DFT results

1. CoPt2Fe (#47): MACE-MPA-0 (machine-learned potential) volume 13.8 Å³/atom
2. CuGaSTe (R3m), +2% uniaxial strain along [0001]: PBEsol+D3(BJ) (remark: without LO-TO splitting) maximum zone-center phonon frequency (no LO-TO splitting) 383 cm-1
3. MoWO6 (#38), +0.8% biaxial strain in the (001) plane: DFT (r2SCAN) calculated energy band gap 1.56 eV
4. MoReTe4 (#187): rev-vdW-DF2 density of states N(E) averaged over approximately EF ± 0.2 eV 0.623 states/eV per atom, spin polarization near the Fermi level 13.78 %, largest on-site spin moment 0.337 μB
5. NaZnP (#186): PET-MAD-S 1.6 (machine-learned potential) bulk modulus B0 41 GPa
6. MnPtAgAl (F-43m): MACE-MPA-0 (machine-learned potential) E_form -0.38 eV per atom
7. anti-NiAs-type niobium mononitride: DFT (PBEsol) cell parameter a 2.903 Å, lattice parameter c 5.817 Å, ρ 8.365 g/cm3, average distance from each atom to its closest neighbor 2.219 Å [experimental value: a = 2.97, c = 5.55 Å (δ'); NbN (δ, cubic, Fm-3m): density = 8.3 g/cm³]
8. AgAl (#123), on the lattice of AgIn: DFT (PBEsol) average distance from each atom to its closest neighbor 3.002 Å, mean distance between the aluminum site and the 12 closest atoms 3.021 Å